PBEsol gives MnAu2 (I4/mmm) (+2.4% biaxial strain in the (001) plane, other dimensions held) a density of states within about 0.2 eV of the Fermi energy of 0.343 states/eV per atom, a mean Fermi velocity ⟨vF⟩ of 7.736 10⁵ m/s, a spin polarization near EF of -6.41 %, a largest on-site spin moment of 3.769 μ_B, a strain energy per atom of 16.41 meV atom⁻¹ and a mean in-plane normal stress in the tension-positive convention of 6.431 GPa. When unstrained MnAu2 (tetragonal, I4/mmm) is measured, the ordered moment is 3.04 μB (for Mn, 290 K). r2SCAN predicts that tetragonal PdPtNi6 (P4/mmm) has a density of states within about 0.2 eV of the Fermi energy of 1.236 states/eV per atom, a spin polarization near EF of -76.40 % and a largest on-site spin moment of 0.855 μ_B. LAK predicts that EuGa4 (I4/mmm) (+4.5% biaxial strain in the (001) plane) (remark: doubtful) has a density of states within about 0.2 eV of the Fermi energy of 0.366 states/eV per atom and a spin polarization near EF of 22.25 %. WC gives tetragonal InBP2 (P-4m2) (+3% equibiaxial strain in (001)) a density of states within about 0.2 eV of the Fermi energy of 0.071 states/eV per atom. r2SCAN predicts that cubic PdFe (Pm-3m) (cell parameters taken from CoFe) has a density of states within about 0.2 eV of the Fermi energy of 0.942 states/eV per atom, a mean Fermi velocity ⟨vF⟩ of 3.945 10⁵ m/s, a spin polarization near EF of -81.46 % and a largest on-site spin moment of 3.060 μ_B. In experiments on unstrained PdFe (CuAuI type, P4/mmm), the ordered moment is 2.85 μB (for Fe). PBEsol predicts that an ultrathin sheet of NiFePBr has a density of states within about 0.2 eV of the Fermi energy of 0.630 states/eV per atom. r²SCAN+D3(BJ) gives tetragonal CuSnO2 (P4mm) (-3.6% biaxial strain in (001), no Poisson relaxation) (remark: doubtful: it relaxed to a cell whose proportions differ from the given one's by over 8%) a density of states within about 0.2 eV of the Fermi energy of 0.234 states/eV per atom, a mean Fermi velocity ⟨vF⟩ of 5.115 10⁵ m/s, a strain energy per atom of 41.81 meV atom⁻¹ and a mean in-plane normal stress in the tension-positive convention of -11.62 GPa. PBEsol predicts that cubic HgZn2Sn (F-43m) (remark: doubtful: the k-mesh, or the interpolation on it, may be too coarse) has a density of states within about 0.2 eV of the Fermi energy of 0.381 states/eV per atom. LDA predicts that trigonal In2NP (P3m1) (+0.8% equibiaxial strain in (10-10)) has a density of states within about 0.2 eV of the Fermi energy of 0.130 states/eV per atom, a strain energy per atom of 1.171 meV atom⁻¹ and a mean in-plane normal stress in the tension-positive convention of 1.197 GPa. PBE gives rhombohedral Si2CGe (R3m) (uniaxially strained by -0.75% along [11-20]) a density of states within about 0.2 eV of the Fermi energy of 0.218 states/eV per atom, a strain energy per atom of 0.218 meV atom⁻¹ and a tension-positive uniaxial stress of -0.370 GPa. rVV10 predicts that rhombohedral GeTiCSn (R3m) has a density of states within about 0.2 eV of the Fermi energy of 0.654 states/eV per atom and a mean Fermi velocity ⟨vF⟩ of 4.381 10⁵ m/s. PBEsol predicts that hexagonal zirconium nitride (P63/mmc) has a density of states within about 0.2 eV of the Fermi energy of 0.266 states/eV per atom, a mean Fermi velocity ⟨vF⟩ of 4.945 10⁵ m/s, an arithmetic mean of the Voigt and Reuss shear moduli of 157.3 GPa, an E_VRH of 394.1 GPa, an elastic constant C11 of 505.0 GPa and an elastic constant C12 of 148.0 GPa. As measured, ZrN (NaCl type, Fm-3m) has a shear modulus of 159 GPa. As measured, ZrN (fcc, Fm-3m) has a Young's modulus of 510 GPa. optB86b-vdW gives cubic Ru3SnC (Pm-3m) (cell parameters taken from Mn3SnC) a density of states within about 0.2 eV of the Fermi energy of 0.244 states/eV per atom. PBEsol predicts that Pb2ZrTaO6 (P4/mmm) has a density of states within about 0.2 eV of the Fermi energy of 0.378 states/eV per atom. PBE predicts that tetragonal ordered EuS0.5Te0.5 (P4/mmm) (uniaxially strained by +2% along [001]) (remark: doubtful) has a density of states within about 0.2 eV of the Fermi energy of 0.652 states/eV per atom and a spin polarization near EF of 85.07 %. PBE gives cubic Zr4CN3 (Pm-3m) a density of states within about 0.2 eV of the Fermi energy of 0.300 states/eV per atom, an arithmetic mean of the Voigt and Reuss shear moduli of 159.2 GPa, an E_VRH of 392.3 GPa, an elastic constant C11 of 518.3 GPa, an elastic constant C12 of 107.3 GPa and an elastic constant C44 of 134.0 GPa.